* BaAsS2 in P21/c: r²SCAN+rVV10 S 3p-band center vs. VBM (occupied states) -2.56 eV
* Na3Ce2PuS6 in #12: DFT (r2SCAN) electron mass parallel to the b-axis 21 m_0
* Y2Fe2Rh2IrB4 in #69: DFT (r2SCAN) magnitude of the Fe spin magnetic moment with spin-orbit coupling 2.20 μB
* Bi2Sb3 in Cm: r²SCAN+rVV10 theoretical Eg (with SOC) 0.00 eV